Within r²SCAN, neutral V_La in La2RhNi8Al in Cmmm (vs. pure elements, 36 atoms/cell) is found to have a formation energy of 4.68 eV.
Within r²SCAN, Fe2GaSi in P4/mmm is found to have a density of states within about 0.4 eV of the Fermi level of 0.767 states/eV per atom, a spin polarisation near the Fermi level of -17.78 % and a largest spin moment on one atom of 0.111 μB.
The (101) surface of Nb2WSi2 in P4/mbm (9.3 Å film) was studied in BEEF-vdW, where its density of states within about 0.2 eV of the Fermi level equals 0.648 states/eV per atom.
the (101) BaNiAuP surface in P4/nmm (3.7 Å thick film) was studied in r2SCAN+SOC, where its electron affinity equals 4.09 eV.
The (10-11) surface of Y4SeS2 in R-3m (16.6 Å film) was studied in BEEF-vdW, where its work function equals 3.69 eV.
Within TPSS, Pb substituting for Ti in Ti3Al in P63/mmc (8.33% Pb) is found to have a calculated gap between filled and empty levels of 0.000 eV.
Within TASK, Te_I (next to 2 Ca and 1 Sr) in a sheet of Sr2CaI6 (1 out of 18) is found to have a net spin moment of the cell of 1 μB and a largest spin moment on one atom of 0.458 μB.
Ta3Ir in Pm-3n was studied in BEEF-vdW, where its formation energy equals -0.46 eV per atom.
Within vdW-DF, Fe_Mn in SrCaMnSe3 in Cmcm (1 out of 6) (remark: not the ground state; doubtful: it includes the strain energy of another functional's geometry) is found to have a substitution energy of 1.01 eV.
Within HSE06, I_Te in NiIn2Te4 in I-4 (1 out of 20) is found to have a density of states within about 0.4 eV of the Fermi level of 0.035 states/eV per atom, a spin polarisation near the Fermi level of -84.80 %, a net spin moment of the cell of 9 μB and a largest spin moment on one atom of 1.533 μB.
the (101) Ga8Sn surface in I4/mmm (8.0 Å thick film) was studied in WC (remark: doubtful: it includes the strain energy of another functional's geometry), where its surface energy equals 0.52 J/m².
Within HSE06, neutral Rh_Ni (site 2 of 2) in FeRhNi6 in P-6m2 (vs. pure elements, 24 atoms/cell) (remark: doubtful: it includes the strain energy of another functional's geometry) is found to have a formation energy of -0.36 eV.
Within PBEsol, the (010) BaRh2In5 surface in Immm (11.7 Å thick film) is found to have a density of states within about 0.2 eV of the Fermi level of 0.638 states/eV per atom.
IrAl3 in P42/mnm was studied in r2SCAN+rVV10, where its calculated gap between filled and empty levels equals 0.000 eV.
Ni5InP in P4/mmm was studied in OFR2, where its density of states within about 0.4 eV of the Fermi level equals 0.424 states/eV per atom.
A 2D sheet of WMoTe4 in Cmm2 (2 ML) was studied in HSE06, where its mean electron effective mass equals 0.38 electron masses.